crystal, space group, system, functional, remark, result
Ga₂O₃ (amorphous), -, "Ga atom (bonded to 4 O; 3.91 Å from the defect) at an O vacancy holding one H (charge +1; as H on metal; the missing O was bonded to 3 Ga; nearest metals Ga at 1.7 Å, Ga at 1.9 Å, Ga at 2.1 Å, Ga at 3.3 Å and Ga at 3.4 Å)", HSE06 on r2SCAN geometries, such values missed their lab check; a learned potential made the glass, quadrupole coupling C_Q of ⁷¹Ga 10.1 MHz
gas-phase dissociative electron attachment e⁻ + Ti(NCO)(OMe)3 → Ti(OMe)3⁻ + NCO, -, -, PBE0-D3(BJ)//ωB97X-D3(BJ), not checked against measurements, thermochemical threshold energy at 0 K 4.42 eV
splitting of adsorbed H₂ into 2 adsorbed hydrogen atoms on the ruthenium (0001) surface bearing 1.9 acetylacetonate groups per square nanometer, -, "1.59 nm² cell, acac: acetylacetonate", r2SCAN+rVV10//rev-vdW-DF2, the same calculation in rev-vdW-DF2 missed its lab check on clean surfaces' barriers; an adsorbed state may be short-lived, activation barrier from the adsorbed reactant 0.19 eV
α-alumina, "R3̄c, no. 167", arsenic replacing oxygen (AsO), r2SCAN with HSE06 band edges, an unsure finite-size correction; the host's gap may be too narrow; this method missed its lab check, transition level above valence band (+5/+3) 2.70 eV; transition level below conduction band (+5/+3) 5.41 eV; transition level above valence band (+3/+1) 3.49 eV; transition level below conduction band (+3/+1) 4.62 eV
amorphous In-Ga-Zn oxide (In:Ga:Zn = 4:1:1), -, "In atom (with a share of the trapped electrons; neighbours O at 2.23, 2.31, 2.33, 2.33 and 2.41 Å; nearest metal In at 2.94 Å; 1.62 Å from the defect) at an O vacancy (charge 0; the missing O was bonded to 2 In and 1 Ga; nearest metals In at 1.6 Å, In at 1.8 Å, Ga at 2.8 Å, In at 3.2 Å and In at 3.9 Å)", LAK on r2SCAN geometries, "such values missed their lab check, which had only other elements; a learned potential made the glass; includes a lasting rearrangement of the glass; the sign means little, as η is near 1", quadrupole coupling C_Q of ¹¹⁵In -213 MHz; field-gradient asymmetry η 0.98
the aqueous cleavage of the Hf-O bond of Hf(OH)3-OZr(OH)3 (a cluster model of doped or mixed HfO2) by HF2⁻, -, "3 further explicit waters, etchant at 1 mol/L, a path on which the metal first binds the new group", LC-ωPBE-D3(BJ)/SMD//B3LYP-D4, "this method missed its lab check; includes the metal's uptake of water; the metal may hold too few waters; forms with a further bridge, which can be much lower, were left out", "Gibbs energy of the third intermediate relative to the separated reactants (with the bond whole and a new group other than water on the metal, 25 °C) -130.5 kJ/mol; Gibbs energy of the fourth transition state relative to the separated reactants (Hf-O breaks, 25 °C) -77.7 kJ/mol; Gibbs energy of the product complex relative to the separated reactants (25 °C) -116.4 kJ/mol"
amorphous In-Zn-O with In:Zn = 1:1, -, "O atom (bonded to 2 In and 2 Zn; 3.10 Å from the defect) at interstitial H (charge -1; as H on metal; nearest metals Zn at 1.7 Å, In at 1.8 Å, Zn at 2.5 Å, In at 2.8 Å and Zn at 3.3 Å)", r²SCAN, such values missed their lab check; a learned potential made the glass; usually not the lowest form at this charge, quadrupole coupling C_Q of ¹⁷O -2.02 MHz; field-gradient asymmetry η 0.75
the product complex of the gas-phase silylation ZrF4 + Si2H6 → Zr(SiH3)F3 + SiH3F, -, singlet, PW6B95-D3(BJ)//ωB97X-D3(BJ), not checked against measurements, enthalpy at 298 K relative to the separated reactants 59.0 kJ/mol
two-atom system of uncharged S and Rh in free space, -, lowest electronic state found, scalar-relativistic r2SCAN, -, highest occupied orbital energy (0.25 Å apart) -5.95 eV; highest occupied orbital energy (0.3 Å apart) -6.04 eV; highest occupied orbital energy (0.35 Å apart) -6.29 eV; highest occupied orbital energy (0.4 Å apart) -5.92 eV; highest occupied orbital energy (0.45 Å apart) -5.99 eV; highest occupied orbital energy (0.5 Å apart) -6.34 eV
reaction [VO(C₆H₅O₂)(OH)(H₂O)₂]⁺ ⇌ [VO(C₆H₅O₂)(OH)₂] + H₂O + H⁺ in aqueous solution, -, "ligand, in any protonation state: catecholate", PBE0-D3(BJ)/SMD//B3LYP-D4 with no outer waters and a literature proton hydration energy, the same calculation in ωB97M-V/SMD missed its lab check; the method's mean absolute error on like measurements is 4.1 log units, pKa at 25 °C -6.4
Hf₀.₅Zr₀.₅O₂ (polar orthorhombic Pca2₁) doped with La on 6.25% of the cation sublattice and charge-balanced by vacancies on 1.56% of O sites, -, "clamped to the polar phase's (111) plane at -2% biaxial strain, in its own lowest orientation, one quasi-random Hf15Zr15La2O63 cell", r2SCAN+rVV10, not checked against measurements, shortest edge of the pseudocubic cell 5.035 Å; middle edge of the pseudocubic cell 5.090 Å; longest edge of the pseudocubic cell 5.233 Å
polar Pca2_1 Hf₀.₅Zr₀.₅O₂(001) slab between the Ti faces of two TiN(111) electrodes shorted together, -, "8 cation planes thick, ordered alloy, rock-salt TiN strained to fit the film, abrupt single-domain model, polarization counted from cubic fluorite, with 1/2 N added for each outermost cation at its top interface, polarized toward the top interface", HSE06 band edges on the r2SCAN+rVV10 line-up, "this method missed its lab check; a band edge is near the Fermi level in r2SCAN+rVV10, so carriers may spill into the film", electron barrier (interface that the polarization points away from) 1.25 eV; electron barrier (interface that the polarization points toward) 0.72 eV; hole barrier (interface that the polarization points away from) 4.49 eV; hole barrier (interface that the polarization points toward) 5.02 eV
h-BN, P63/mmc, Ir on B's site, G₀W₀@r2SCAN + r2SCAN+rVV10 relaxation energies, "spin-orbit coupling matters here, and is left out; a lower state may be missing; less sure for a partly filled d or f shell; an unsure finite-size correction; the host's gap may be too narrow; not converged with the cell's size; not checked against measurements", transition level above valence band (-2/-3) 5.62 eV
Si (silicon), -, "substitutional nitrogen neighboring substitutional boron (NSi–BSi), charge -1, spin 1/2, about C3v symmetry, nucleus: Si with 4 Si at 2.36 Å, 5.59 Å from the atom with the most spin, mean of 3 alike", DD-PBE0 on HSE06 geometries, sensitive to the k-mesh; the isotropic part lacks core polarization, isotropic ²⁹Si hyperfine coupling a -27.0 MHz; axial ²⁹Si hyperfine coupling b (A∥ = a + 2b) -1.35 MHz
RhF₂ on the mixed aluminum/rhodium-terminated RhAl (110) surface, -, -, rev-vdW-DF2, -, shortest bond from adsorbate Rh to surface Rh 2.63 Å; shortest bond from adsorbate Rh to surface Al 2.82 Å; shortest bond from adsorbate F to surface Al 1.81 Å; Rh-F bond length within the adsorbate 2.04 Å
single Cu atom on freestanding pristine monolayer 1T-TiS₂, -, -, HSE06+rVV10 on r2SCAN+rVV10 geometries, the same calculation in r2SCAN+rVV10 missed its lab check, "binding energy (at its deepest site, against the free atom, positive if bound) 2.84 eV; energy relative to the free atom (at the transition state for passing through) -0.98 eV"